First-principles data

trigonal Ti$_2$In$_2$N in P-3m1 by Meep, on r²SCAN -> WGP extinction ratio at 193 nm 9.1 dB, WGP transmittance at 193 nm 27 %
rhombohedral Sr$_3$CaGe$_8$ in R32 by Meep, on r²SCAN -> WGP extinction ratio at 193 nm 9.7 dB, WGP transmittance at 193 nm 27 %
monoclinic wolframite ScNbO$_4$ by Meep, on r²SCAN with the gap of HSE06 -> WGP extinction ratio at 193 nm 39.2 dB, WGP transmittance at 193 nm 18 %